Simulation summary

GGA-PBEsol gives a (0001) film of Sc4Ir2Si (about 15 Å thick (on the ordered crystal's own axes), with Y for the outermost Sc) an E_vac − EF of 2.41 eV. GGA-PBEsol gives Sr4O3F2 (C2/m) (remark: doubtful) a hole effective mass (harmonic mean over directions) of 2.054 mₑ.